Simulation summary

formula, case, functional, remark, mean length of the stretching bonds [Å]
amorphous SiO2 with 4.1 OH per nm², "band of the symmetric Si-O stretch of O bonded to two Si (mixed with the Si-C stretch of CH2 bonded to C and Si; the lower in wavenumber of 2 such; one mode per cell) at the reacting site after the step O-H* + O-Si(nPr)Cl2* → (O)2Si(nPr)Cl* + HCl (earlier: Si(nPr)Cl3 binds at O-H and loses Cl as HCl), 1.5 nm² cell", DFT (PBEsol), "one small patch, and a learned potential made the glass; the product may have lower forms", 1.658